DFT results

compound & symmetry & method & energy of formation [eV per atom] \\
\hline
Fe2CoNiB2 & Fmm2 & DFT-PBE & -0.24 \\